At the r2SCAN meta-GGA level, Li2PbO2 (C2/c, #15) shows a net spin moment of 0.00 Bohr magnetons per atom.

At the r2SCAN+rVV10 level, KCuAlF6 (P-421m, #113) shows a net spin moment of 0.00 Bohr magnetons per atom.

At the DFT (PBE) level, Rb3Au3PbSb (R3m, #160) shows a net spin moment of 0.00 Bohr magnetons per atom.

At the r2SCAN+D4 level, P2S8 (C2/c) shows a net spin moment of 0.00 Bohr magnetons per atom.

At the r2SCAN meta-GGA level, Th2NiC2 (I4/mmm, #139) shows a net spin moment of 0.00 Bohr magnetons per atom.

At the HSE06 hybrid DFT level, AgGaS2 (Pmc21, #26) shows a net spin moment of 0.00 Bohr magnetons per atom.

According to HSE06 hybrid DFT, LiFe2OsO6 (R3, #146) has a net spin moment of 0.30 Bohr magnetons per atom.

According to r2SCAN meta-GGA, Ra2BaMoO6 (I4/m) has a net spin moment of 0.00 Bohr magnetons per atom.

According to DFT (PBE), HoOs2B2 (Fddd, #70) (remark: 4f moments left out) has a net spin moment of 0.00 Bohr magnetons per atom.

At the r2SCAN meta-GGA level, LaYPd6 (Fm-3m, #225) shows a net spin moment of 0.00 Bohr magnetons per atom.

At the r2SCAN meta-GGA level, Be2(BO3)(HF2) (R32, #155) shows a net spin moment of 0.00 Bohr magnetons per atom.

According to r2SCAN+rVV10, Cs2CuO3 (P-1, #2) has a net spin moment of 0.00 Bohr magnetons per atom.

According to r2SCAN meta-GGA, Mn2CoGe2 (P21/m, #11) has a net spin moment of 0.00 Bohr magnetons per atom.

At the r2SCAN meta-GGA level, SrCoNi4 (Cmmm) shows a net spin moment of 0.65 Bohr magnetons per atom.

According to r2SCAN meta-GGA, SmAgAs2 (P4/nmm) (remark: 4f moments left out) has a net spin moment of 0.00 Bohr magnetons per atom.

According to optB86b-vdW, Ag3O (P-31m, #162) has a net spin moment of 0.00 Bohr magnetons per atom.

According to r2SCAN meta-GGA, CsPd6S3 (Cmmm, #65) has a net spin moment of 0.00 Bohr magnetons per atom.

At the r2SCAN meta-GGA level, TaFeCo2 (Fm-3m, #225) shows a net spin moment of 1.58 Bohr magnetons per atom.

At the r2SCAN+rVV10 level, Rb2Li4O3 (C2/m, #12) shows a net spin moment of 0.00 Bohr magnetons per atom.

At the HSEsol level, SbSeBr (Pnma, #62) shows a net spin moment of 0.00 Bohr magnetons per atom.

According to r2SCAN meta-GGA, Mo4CoB3 (I4/mcm, #140) has a net spin moment of 0.00 Bohr magnetons per atom.

According to DFT (PBE), CsFeCl4 (I41/a, #88) has a net spin moment of 0.00 Bohr magnetons per atom.

At the r2SCAN+U level, MnWF5 (Amm2, #38) shows a net spin moment of 0.00 Bohr magnetons per atom.

According to r2SCAN+U, Co19O20 (P1) has a net spin moment of 0.23 Bohr magnetons per atom.

According to r2SCAN+rVV10, Cs3Ca3H2Br7 (P4/mmm) has a net spin moment of 0.00 Bohr magnetons per atom.

At the HSE06 hybrid DFT level, CaBe2P2 (P-3m1, #164) shows a net spin moment of 0.00 Bohr magnetons per atom.

According to r2SCAN+D4, GaSe6Br3 (C2/m, #12) has a net spin moment of 0.00 Bohr magnetons per atom.

At the DFT (PBE) level, LiCrF4 (I41md, #109) shows a net spin moment of 0.50 Bohr magnetons per atom.

At the r2SCAN+U level, BiMnF8 (Cmmm, #65) shows a net spin moment of 0.00 Bohr magnetons per atom.

At the HSE06 hybrid DFT level, Cd3Se3I4 (Pm, #6) shows a net spin moment of 0.00 Bohr magnetons per atom.

At the r2SCAN+U level, Na2NiTiO4 (P2/c, #13) shows a net spin moment of 0.00 Bohr magnetons per atom.

At the r2SCAN+rVV10 level, Ta2S3 (P-31m, #162) shows a net spin moment of 0.00 Bohr magnetons per atom.